First-principles data

We ran SevenNet-0 (machine-learned potential) on Cu4Zn4AsP3 (P-43m) and found that its mean atomic volume is 16 Å³ per atom.
We ran PET-OMAD-S (machine-learned potential) on RbCsGe$_2$Br$_6$ (Pm) and found that its mean atomic volume is 35 Å³ per atom.